Simulation summary

| crystal | case | method | remark | energy cost of removing the bound NH as a free radical when εF lies at the valence band maximum (VBM) of amorphous InGaZnO₄ [eV] |
|---|---|---|---|---|
| an O vacancy with added NH near the interface of amorphous SiO2 on amorphous InGaZnO4 | 1.3 Å into the amorphous InGaZnO4 from interface 1 | HISS | one site in one model; a lower structure may be missing; the passivant doesn't stay bonded at the defect; includes a wider rearrangement of the stack; an unsure charge correction; not checked against measurements | 4.35 |